Relaxed structures from a DFT study of Li on Ga's site at the perfect basal screw dislocation in GaN (P63mc)

They can include metastable forms and reference structures, such as a clean host or a free molecule. Learned potentials proposed many of the starting structures, and made any amorphous part.

The defect in the dipole's cell (Ga287LiN288, charge -2), relaxed in r2SCAN:
576
Lattice="16.6421 -15.5336 1.5917 16.5744 15.5336 -1.592 0 0 12.7345" pbc="T T T"
N 23.264 7.443 -0.678
Ga 10.362 8.087 -0.632
N 12.204 7.444 -0.478
Ga 21.43 8.087 -0.511
N 21.433 10.044 -0.492
Ga 12.208 10.666 -0.49
N 21.423 4.876 -0.406
Ga 12.218 5.498 -0.421
N 17.733 7.457 -0.407
Ga 15.893 8.092 -0.4
N 15.896 10.039 -0.402
Ga 17.733 10.681 -0.395
Ga 21.409 2.916 -0.251
N 15.901 4.862 -0.316
Ga 17.739 5.507 -0.325
N 17.734 12.63 -0.319
Ga 15.889 13.269 -0.294
N 12.204 2.258 -0.186
N 17.723 2.274 -0.139
Ga 15.894 2.913 -0.149
N 15.926 -0.319 0.132
Ga 17.76 0.326 0.104
N 21.39 -0.329 0.154
Ga 12.242 0.313 0.179
N 3.863 2.273 0.212
Ga 29.719 2.893 0.235
N 17.768 -2.904 0.312
Ga 15.933 -2.269 0.294
Ga 23.222 0.304 0.25
N 12.246 -2.922 0.39
Ga 21.46 -2.272 0.388
N 10.431 -0.329 0.378
N 25.993 2.243 0.394
Ga 10.414 -2.274 0.535
Ga 23.307 -4.857 0.629
N 23.278 -2.928 0.573
Ga 7.61 2.899 0.561
N 7.614 4.846 0.607
N 10.405 -5.503 0.66
Ga 26.05 5.464 0.658
N 27.009 -5.505 0.928
Ga 6.699 -4.853 0.944
N 9.43 7.435 0.944
Ga 24.202 8.077 0.892
N 6.689 -2.895 0.968
Ga 27.022 -2.258 1.04
N 24.212 4.846 0.991
Ga 9.444 5.489 0.959
N 27.069 -0.39 1.121
Ga 24.216 2.87 1.051
N 20.496 7.461 1.094
Ga 13.131 8.085 1.123
N 13.138 10.024 1.109
Ga 20.501 10.677 1.117
N 28.866 -2.942 1.207
Ga 4.852 -2.274 1.178
N 9.393 2.242 1.241
N 13.145 4.855 1.195
Ga 20.502 5.507 1.188
N 14.973 7.448 1.192
Ga 18.659 8.094 1.178
N 18.66 10.045 1.188
Ga 14.968 10.678 1.192
Ga 6.645 0.347 1.321
N 18.66 4.871 1.272
Ga 14.981 5.501 1.262
N 14.978 12.623 1.282
Ga 18.654 13.267 1.281
N 4.84 -0.322 1.395
Ga 28.787 0.295 1.439
N 20.473 2.274 1.384
Ga 13.136 2.91 1.396
Ga 18.655 2.917 1.43
N 32.544 -0.317 1.465
Ga 1.146 0.328 1.488
N 14.967 2.268 1.458
N 14.998 -13.26 1.742
N 18.682 -0.314 1.721
Ga 15.003 0.32 1.707
Ga 20.525 0.331 1.732
Ga 18.678 -12.613 1.759
N 13.176 -0.327 1.786
N 24.16 -0.34 1.839
N 28.794 2.254 1.815
Ga 4.795 2.924 1.842
N 18.701 -10.663 1.916
Ga 15.009 -10.039 1.932
N 15.009 -2.911 1.902
Ga 18.699 -2.262 1.895
N 13.18 -10.681 2.006
Ga 20.536 -10.022 1.998
N 15.01 -8.083 1.997
Ga 18.699 -7.437 2.006
N 18.7 -5.488 1.993
Ga 15.011 -4.862 1.993
N 20.53 -2.9 1.992
Ga 13.172 -2.277 1.954
Ga 9.446 0.314 1.96
N 6.591 2.238 2.025
N 20.536 -8.077 2.09
Ga 13.166 -7.456 2.072
N 13.174 -5.502 2.079
Ga 20.545 -4.848 2.059
Ga 26.934 2.833 2.053
N 9.462 -8.098 2.247
N 24.241 -5.501 2.247
N 9.463 -2.91 2.168
Ga 24.242 -2.216 2.162
N 26.994 4.841 2.202
Ga 6.665 5.489 2.188
Ga 24.238 -7.445 2.292
Ga 9.472 -4.865 2.265
N 7.633 -5.494 2.513
Ga 26.077 -4.831 2.504
Ga 7.64 -2.262 2.549
N 23.264 7.449 2.503
Ga 10.363 8.089 2.548
N 26.06 -2.898 2.593
N 10.387 4.844 2.592
Ga 23.273 5.485 2.593
N 12.204 7.444 2.706
Ga 21.431 8.089 2.671
N 21.432 10.046 2.692
Ga 12.203 10.68 2.689
N 3.92 -2.902 2.769
Ga 29.77 -2.266 2.824
N 7.689 -0.316 2.76
Li 26.072 0.264 2.817
N 23.22 2.266 2.758
Ga 10.378 2.904 2.83
N 21.424 4.878 2.778
Ga 12.218 5.499 2.763
N 17.734 7.458 2.777
Ga 15.894 8.092 2.784
N 15.897 10.04 2.782
Ga 17.733 10.681 2.789
Ga 21.424 2.919 2.935
N 15.902 4.863 2.868
Ga 17.74 5.507 2.858
N 17.734 12.631 2.865
Ga 15.89 13.271 2.889
N 29.793 -0.324 3
Ga 3.901 0.337 3.036
N 12.203 2.258 2.997
N 17.724 2.276 3.044
Ga 15.896 2.914 3.035
N 2.082 -0.316 3.053
Ga 31.597 0.322 3.073
N 17.76 -13.258 3.329
Ga 15.92 -12.621 3.345
N 15.929 -0.318 3.316
Ga 17.764 0.328 3.288
N 21.464 -0.301 3.368
Ga 12.242 0.313 3.363
Ga 23.339 0.35 3.369
N 3.863 2.273 3.394
Ga 29.729 2.905 3.405
N 15.942 -10.668 3.509
Ga 17.773 -10.026 3.513
N 17.77 -2.902 3.496
Ga 15.934 -2.268 3.477
N 21.466 -10.661 3.591
Ga 12.238 -10.051 3.621
N 17.775 -8.075 3.592
Ga 15.933 -7.445 3.587
N 15.937 -5.493 3.586
Ga 17.777 -4.851 3.575
N 12.246 -2.922 3.573
Ga 21.482 -2.246 3.574
N 10.431 -0.329 3.561
N 12.241 -8.087 3.67
Ga 21.47 -7.438 3.694
N 21.473 -5.49 3.665
Ga 12.243 -4.872 3.676
Ga 10.413 -2.275 3.718
N 26.003 2.374 3.679
Ga 7.609 2.901 3.744
Ga 10.396 -7.465 3.826
N 10.405 -5.503 3.843
Ga 23.316 -4.832 3.812
N 23.304 -2.889 3.772
N 7.614 4.848 3.79
Ga 26.051 5.46 3.835
N 23.304 -8.095 3.862
N 27.011 -5.503 4.108
Ga 6.7 -4.855 4.127
Ga 9.443 5.491 4.142
N 9.43 7.439 4.127
Ga 24.203 8.074 4.076
N 6.689 -2.896 4.151
Ga 27.02 -2.194 4.228
Ga 24.249 2.917 4.232
N 24.2 4.889 4.184
N 20.497 7.463 4.278
Ga 13.13 8.091 4.304
N 13.135 10.033 4.29
Ga 20.5 10.679 4.3
N 28.856 -2.923 4.385
Ga 4.852 -2.274 4.361
N 9.392 2.242 4.425
N 13.145 4.856 4.379
Ga 14.98 5.503 4.445
Ga 20.504 5.509 4.371
N 14.971 7.452 4.375
Ga 18.659 8.094 4.362
N 18.66 10.046 4.372
Ga 14.967 10.681 4.374
N 27.12 -0.325 4.488
Ga 6.645 0.347 4.504
N 18.661 4.874 4.457
N 14.974 12.626 4.465
Ga 18.654 13.268 4.465
N 4.84 -0.322 4.578
N 32.543 -0.314 4.648
Ga 28.851 0.321 4.629
N 14.967 2.269 4.641
N 20.474 2.284 4.567
Ga 13.136 2.91 4.579
Ga 18.655 2.922 4.613
Ga 1.147 0.329 4.67
N 15.004 -13.259 4.922
Ga 18.679 -12.612 4.941
N 18.692 -0.31 4.902
Ga 15.002 0.32 4.889
Ga 20.533 0.344 4.906
N 13.176 -0.326 4.969
N 28.834 2.283 5.005
Ga 4.795 2.925 5.025
N 18.702 -10.661 5.098
Ga 15.011 -10.034 5.113
N 15.01 -2.91 5.085
Ga 13.172 -2.277 5.137
Ga 18.704 -2.26 5.076
Ga 9.446 0.314 5.144
N 13.182 -10.669 5.189
Ga 20.537 -10.02 5.18
N 15.013 -8.079 5.18
Ga 18.7 -7.436 5.189
N 18.703 -5.487 5.175
Ga 15.012 -4.86 5.175
Ga 20.547 -4.845 5.238
N 20.536 -2.896 5.169
N 24.3 -0.304 5.157
N 6.591 2.239 5.208
Ga 26.996 2.945 5.184
N 20.538 -8.073 5.271
Ga 13.169 -7.451 5.25
N 13.175 -5.498 5.261
N 9.464 -8.094 5.431
N 24.243 -5.495 5.431
Ga 9.472 -4.865 5.447
N 9.463 -2.91 5.351
Ga 24.259 -2.239 5.371
N 27.008 4.901 5.413
Ga 6.665 5.49 5.37
Ga 24.237 -7.442 5.473
N 7.633 -5.494 5.697
Ga 26.082 -4.839 5.681
Ga 7.64 -2.262 5.732
N 23.263 7.458 5.695
Ga 10.363 8.089 5.731
N 26.069 -2.906 5.775
N 10.387 4.845 5.775
Ga 23.27 5.497 5.78
N 7.689 -0.316 5.943
Ga 26.09 0.339 5.939
N 23.205 2.258 5.948
Ga 12.218 5.5 5.946
N 12.204 7.447 5.889
Ga 21.428 8.093 5.856
N 21.431 10.048 5.876
Ga 12.203 10.681 5.872
N 3.92 -2.901 5.953
Ga 29.769 -2.255 6
Ga 10.377 2.904 6.013
N 21.424 4.884 5.966
Ga 17.739 5.509 6.042
N 17.733 7.459 5.961
Ga 15.893 8.094 5.967
N 15.896 10.042 5.965
Ga 17.733 10.682 5.972
N 17.733 12.632 6.049
Ga 21.416 2.927 6.121
N 15.901 4.864 6.051
Ga 15.889 13.27 6.073
N 2.08 -0.315 6.238
N 29.82 -0.315 6.208
Ga 3.901 0.338 6.219
N 12.203 2.258 6.18
N 17.723 2.277 6.225
Ga 15.894 2.915 6.217
Ga 31.62 0.327 6.269
N 17.762 -13.257 6.512
Ga 15.924 -12.618 6.526
N 15.93 -0.318 6.497
Ga 12.241 0.313 6.545
Ga 17.764 0.329 6.467
N 21.451 -0.313 6.55
Ga 23.274 0.355 6.604
N 3.863 2.273 6.578
Ga 29.752 2.915 6.59
N 15.943 -10.665 6.692
Ga 17.775 -10.025 6.695
N 17.771 -2.901 6.676
Ga 15.935 -2.268 6.659
N 10.43 -0.329 6.744
N 21.465 -10.66 6.773
Ga 12.259 -10.027 6.808
N 17.776 -8.074 6.774
Ga 15.934 -7.443 6.77
N 15.938 -5.491 6.769
N 21.472 -5.489 6.849
Ga 17.778 -4.851 6.757
N 12.246 -2.921 6.756
Ga 21.472 -2.261 6.76
N 26.008 2.267 6.775
N 12.248 -8.071 6.854
Ga 21.469 -7.438 6.876
Ga 12.245 -4.872 6.859
Ga 10.413 -2.275 6.901
Ga 7.609 2.9 6.927
N 23.304 -8.094 7.044
Ga 10.398 -7.461 7.006
N 10.405 -5.5 7.027
Ga 23.315 -4.838 6.998
N 23.301 -2.89 6.961
N 7.613 4.847 6.972
Ga 26.052 5.499 7.024
N 27.011 -5.5 7.292
Ga 6.699 -4.853 7.31
N 6.69 -2.894 7.335
Ga 9.443 5.489 7.325
N 9.43 7.437 7.309
Ga 24.199 8.088 7.263
Ga 27.012 -2.24 7.404
Ga 24.229 2.904 7.413
N 24.218 4.866 7.363
Ga 4.852 -2.273 7.545
N 20.495 7.465 7.463
Ga 13.129 8.092 7.487
Ga 18.657 8.096 7.546
N 13.133 10.036 7.472
Ga 20.501 10.679 7.484
N 28.849 -2.912 7.567
N 27.034 -0.306 7.596
N 9.392 2.242 7.608
N 13.144 4.856 7.561
N 18.659 4.874 7.64
Ga 14.979 5.504 7.629
Ga 20.5 5.512 7.556
N 14.971 7.453 7.558
N 18.66 10.047 7.555
Ga 14.967 10.681 7.558
N 14.97 12.627 7.649
Ga 18.655 13.268 7.649
Ga 6.645 0.347 7.688
N 20.466 2.279 7.749
N 4.84 -0.321 7.761
N 32.549 -0.316 7.843
Ga 28.842 0.32 7.794
N 14.966 2.269 7.823
Ga 13.135 2.91 7.762
Ga 18.649 2.921 7.796
Ga 1.151 0.329 7.86
N 15.019 -13.256 8.112
Ga 18.679 -12.613 8.125
N 18.684 -0.314 8.084
Ga 15 0.32 8.07
Ga 20.518 0.34 8.093
N 13.174 -0.326 8.151
N 28.82 2.271 8.173
Ga 4.794 2.923 8.209
N 18.701 -10.662 8.282
Ga 15.02 -10.031 8.3
N 15.009 -2.91 8.267
Ga 13.172 -2.276 8.319
Ga 18.697 -2.263 8.26
Ga 9.446 0.314 8.327
N 13.192 -10.664 8.377
Ga 20.536 -10.022 8.363
N 15.015 -8.077 8.365
Ga 13.171 -7.448 8.438
Ga 18.698 -7.438 8.372
N 13.175 -5.496 8.447
N 18.7 -5.489 8.358
Ga 15.013 -4.86 8.359
Ga 20.543 -4.851 8.423
N 20.529 -2.902 8.352
N 24.282 -0.307 8.357
N 6.591 2.239 8.392
Ga 26.984 2.908 8.35
N 20.537 -8.075 8.453
N 9.463 -2.908 8.535
N 9.461 -8.076 8.62
N 24.242 -5.498 8.615
Ga 9.473 -4.862 8.631
Ga 24.248 -2.247 8.566
N 26.998 4.862 8.575
Ga 6.664 5.486 8.553
Ga 24.236 -7.446 8.657
N 7.632 -5.487 8.883
Ga 26.08 -4.845 8.868
Ga 7.64 -2.261 8.916
N 23.264 7.448 8.875
Ga 10.363 8.084 8.915
N 26.068 -2.905 8.956
N 10.387 4.844 8.958
Ga 23.272 5.486 8.963
Ga 21.429 8.09 9.04
N 3.921 -2.901 9.137
N 7.689 -0.316 9.127
N 23.198 2.246 9.128
N 21.424 4.879 9.146
Ga 12.218 5.499 9.129
N 12.204 7.445 9.071
N 17.733 7.459 9.144
N 15.896 10.041 9.148
N 21.433 10.046 9.06
Ga 12.203 10.676 9.06
Ga 29.766 -2.262 9.191
Ga 26.047 0.323 9.182
Ga 10.377 2.904 9.197
N 15.9 4.864 9.234
Ga 17.737 5.508 9.225
Ga 15.893 8.093 9.151
Ga 17.733 10.682 9.156
N 17.733 12.631 9.231
Ga 21.408 2.922 9.303
Ga 15.888 13.27 9.258
N 2.085 -0.316 9.423
N 29.782 -0.319 9.376
Ga 3.904 0.337 9.404
Ga 31.6 0.322 9.449
N 12.203 2.258 9.364
N 17.718 2.276 9.408
Ga 15.891 2.915 9.4
Ga 17.753 0.328 9.648
N 17.766 -13.258 9.699
Ga 15.929 -12.618 9.717
N 15.922 -0.319 9.679
N 21.435 -0.32 9.73
Ga 12.242 0.313 9.729
Ga 15.931 -2.269 9.842
Ga 23.256 0.341 9.817
N 3.864 2.273 9.763
Ga 29.736 2.904 9.777
N 15.945 -10.666 9.879
Ga 17.777 -10.026 9.881
Ga 17.776 -4.854 9.941
N 12.247 -2.92 9.94
N 17.766 -2.905 9.859
Ga 21.462 -2.269 9.945
N 10.431 -0.328 9.928
N 25.996 2.258 9.936
N 21.464 -10.661 9.957
Ga 12.253 -10.037 9.989
N 12.243 -8.08 10.038
N 17.776 -8.076 9.958
Ga 15.934 -7.444 9.956
N 15.936 -5.493 9.953
N 21.468 -5.497 10.032
Ga 12.246 -4.869 10.045
Ga 21.467 -7.444 10.06
N 23.29 -2.903 10.14
Ga 10.414 -2.274 10.085
Ga 7.609 2.9 10.111
N 23.302 -8.099 10.226
Ga 10.399 -7.453 10.195
N 10.406 -5.497 10.212
Ga 23.31 -4.848 10.184
N 7.613 4.847 10.157
Ga 26.05 5.48 10.204
Ga 24.201 8.079 10.446
N 27.011 -5.506 10.474
Ga 6.699 -4.85 10.496
N 6.69 -2.893 10.52
N 24.215 4.854 10.544
Ga 9.444 5.488 10.51
N 9.431 7.435 10.494
Ga 27.008 -2.255 10.604
Ga 24.213 2.891 10.605
N 20.495 7.462 10.645
Ga 4.852 -2.273 10.729
N 13.144 4.855 10.746
Ga 20.5 5.509 10.74
N 14.972 7.45 10.742
Ga 13.13 8.086 10.671
Ga 18.658 8.094 10.73
N 13.136 10.027 10.654
N 18.66 10.045 10.739
Ga 14.968 10.679 10.743
Ga 20.501 10.678 10.668
N 28.848 -2.918 10.756
N 27.016 -0.323 10.755
N 9.393 2.242 10.792
N 18.658 4.873 10.823
Ga 14.98 5.502 10.813
N 14.975 12.623 10.831
Ga 18.654 13.267 10.832
N 4.841 -0.321 10.946
Ga 6.646 0.347 10.872
N 20.461 2.276 10.93
Ga 13.135 2.909 10.946
N 32.544 -0.316 11.017
Ga 1.147 0.328 11.04
Ga 28.822 0.305 10.995
N 14.967 2.268 11.009
Ga 18.646 2.921 10.979
N 15.005 -13.261 11.293
Ga 18.68 -12.613 11.312
N 13.176 -0.326 11.337
N 18.665 -0.318 11.261
Ga 15.002 0.319 11.257
Ga 20.495 0.335 11.271
Ga 18.692 -2.266 11.442
N 28.805 2.26 11.356
Ga 4.795 2.923 11.394
N 18.701 -10.663 11.468
Ga 15.014 -10.035 11.484
Ga 20.536 -10.024 11.548
N 15.012 -8.081 11.548
N 18.696 -5.492 11.542
Ga 15.012 -4.862 11.544
N 15.009 -2.911 11.452
N 20.52 -2.912 11.532
Ga 13.172 -2.276 11.505
N 24.266 -0.319 11.514
Ga 9.447 0.314 11.511
Ga 26.969 2.888 11.548
N 13.183 -10.674 11.558
N 20.536 -8.078 11.638
Ga 13.168 -7.453 11.623
Ga 18.697 -7.44 11.557
N 13.174 -5.501 11.631
Ga 20.54 -4.857 11.608
N 6.592 2.239 11.576
N 9.463 -2.909 11.72
Ga 24.24 -2.258 11.747
Ga 6.664 5.487 11.739
N 9.463 -8.091 11.799
Ga 24.235 -7.455 11.84
N 24.238 -5.513 11.795
Ga 9.472 -4.862 11.817
N 26.993 4.848 11.753
N 7.633 -5.493 12.065
Ga 26.074 -4.858 12.052
N 26.053 -2.929 12.133
Ga 7.64 -2.26 12.101
N 10.388 4.843 12.143
Ga 23.273 5.48 12.149
N 3.92 -2.902 12.32
N 7.69 -0.315 12.311
N 23.194 2.235 12.303
Ga 29.768 -2.262 12.383
Ga 26.031 0.288 12.428
Ga 10.378 2.903 12.381
N 2.081 -0.316 12.604
N 29.8 -0.323 12.551
Ga 3.901 0.337 12.587
Ga 31.601 0.322 12.629
N 17.759 -13.258 12.882
Ga 15.92 -12.621 12.9
N 15.941 -10.669 13.062
N 21.465 -10.661 13.142
Ga 17.774 -10.027 13.065
N 17.775 -8.077 13.144
Ga 15.933 -7.446 13.14
N 15.936 -5.494 13.138
Ga 17.776 -4.853 13.127
Ga 12.247 -10.048 13.174
N 12.241 -8.088 13.221
Ga 21.466 -7.445 13.245
N 21.462 -5.501 13.217
Ga 12.244 -4.872 13.228
N 23.302 -8.098 13.414
Ga 10.396 -7.463 13.379
